{"compound": "monoclinic Tm(SO₄)(OH)", "space_group": "P2₁/c", "method": "r2SCAN meta-GGA", "average atomic basin volume of thulium from Bader analysis [Å^3]": 12.0, "average atomic basin volume of hydrogen from Bader analysis [Å^3]": 2.3, "average atomic basin volume of sulfur from Bader analysis [Å^3]": 3.3, "average atomic basin volume of oxygen from Bader analysis [Å^3]": 13.5}